{"formula": "vanadium disulfide", "sg": "P-3m1", "case": "sheet, 1-layer slab", "xc": "PBE", "work function φ [eV]": 5.5}
{"formula": "InGaPSb(11-20)", "sg": "P3m1", "case": "d_slab = 4.2 Å", "xc": "PBE", "remark": "doubtful: it includes the strain energy of another functional's geometry", "surface energy [J/m²]": 0.2}